compound	case	functional	remark	result
one Ga atom filling a single Ni vacancy 4.3 Å beneath the Al-terminated (100) facet of NiAl	-	BEEF-vdW on rescaled rev-vdW-DF2 geometries	the same calculation in rev-vdW-DF2 missed its lab check on pure metals; the clean slab may be magnetic; run without spin, though it may be magnetic	energy to replace one nickel atom with gallium, referred to gaseous GaH3 less 3/2 H2 and to ferromagnetic solid nickel 0.63 eV
single Ru-for-Si substitution 5.0 Å under the mixed Si–Ti termination of TiSi(210)	axes b < c < a	rev-vdW-DF2	this method missed its lab check on pure metals	substitution energy of Ru for Si relative to bulk Ru and bulk Si 1.52 eV
Ru in place of one Ti atom 1.0 Å below the Si-terminated C49-TiSi2(021) surface	axes a < c < b	BEEF-vdW on rescaled rev-vdW-DF2 geometries	the same calculation in rev-vdW-DF2 missed its lab check on pure metals; the real surface would probably be partly covered by its own adatoms	substitution energy of Ru for Ti relative to bulk Ru and bulk Ti 0.37 eV; E_seg (vs. equivalent site 4.5 Å deep, negative when this site is preferred) -1.29 eV
single zirconium atom substituted into the copper lattice 4.1 Å beneath the (111) face	-	r2SCAN+rVV10 on rescaled rev-vdW-DF2 geometries	the same calculation in rev-vdW-DF2 missed its lab check on pure metals	substitution energy of Zr for Cu relative to bulk Zr and bulk Cu 0.71 eV
F in place of one Ru atom 0.3 Å below the Ru(10-11) surface	F relaxes off the site	rev-vdW-DF2	this method missed its lab check on pure metals	substitution energy ΔE_sub (F source: HF gas minus 0.5 H2, Ru sink: solid Ru) 0.52 eV; E_seg (vs. equivalent site 4.4 Å deep, negative when this site is preferred) -3.94 eV
single sulfur atom substituted into the molybdenum lattice 5.2 Å beneath the (111) face	-	r2SCAN+rVV10 on rescaled rev-vdW-DF2 geometries	the same calculation in rev-vdW-DF2 missed its lab check on pure metals	ΔE for host + H2S(g) → host with S replacing one Mo + H2(g) + Mo(s) 1.68 eV
Pd_Si in CsCl-type RuSi(110) (Ru/Si termination, site depth 4.2 Å)	-	rev-vdW-DF2	this method missed its lab check on pure metals	substitution energy of Pd for Si relative to bulk Pd and bulk Si 2.25 eV
S substituted for one Ta atom 0.9 Å beneath the N-terminated (10-11) surface of ε-TaN	off-site relaxation of S	r2SCAN+rVV10 on rescaled rev-vdW-DF2 geometries	the same calculation in rev-vdW-DF2 missed its lab check on pure metals; metastable, as the impurity lies over 1 eV lower away from the site	ΔE for host + H2S(g) → host with S replacing one Ta + H2(g) + Ta(s) 2.38 eV; E_seg (vs. equivalent site 3.3 Å deep, negative when this site is preferred) -3.18 eV
single Ta-for-Ni substitution in the top atomic plane of a ferromagnetic Ni(111) slab	-	r2SCAN+rVV10 on rescaled rev-vdW-DF2 geometries	the same calculation in rev-vdW-DF2 missed its lab check on pure metals	formation energy of substitutional Ta on the Ni site, referenced to solid Ta and ferromagnetic solid Ni -0.26 eV; E_seg (vs. equivalent site 4.0 Å deep, negative when this site is preferred) 0.24 eV
Hf substituted for one N atom 4.3 Å below the TiN(100) surface	off-site relaxation of Hf	r2SCAN+rVV10 on rescaled rev-vdW-DF2 geometries	the same calculation in rev-vdW-DF2 missed its lab check on pure metals	replacement energy of N by Hf, with solid Hf as the Hf source and gaseous NH3 minus 3/2 H2 as the N reservoir 11.89 eV
substitutional Pd at a lattice site 4.5 Å below the stepped Rh(211) surface	-	BEEF-vdW on rescaled rev-vdW-DF2 geometries	the same calculation in rev-vdW-DF2 missed its lab check on pure metals	substitution energy of Pd for Rh relative to bulk Pd and bulk Rh 0.32 eV
one Mg-for-Sc substitution 4.8 Å deep in ScSi(010) with Sc termination	axes c < a < b	BEEF-vdW on rescaled rev-vdW-DF2 geometries	the same calculation in rev-vdW-DF2 missed its lab check on pure metals; run without spin, though it may be magnetic	substitution energy of Mg for Sc relative to bulk Mg and bulk Sc 1.74 eV